| crystal | symmetry | case | theory | DOS near E$_{F}$ (about ±0.2 eV) [states/eV per atom] | spin polarization near the Fermi level [%] | highest spin moment of any atom [μB] |
|---|---|---|---|---|---|---|
| hexagonal UAuSn | P6$_{3}$/mmc | (11$\bar{2}$0) surface plane, 10.0-Å-thick slab | BEEF-vdW | 1.211 | 63.27 | 3.056 |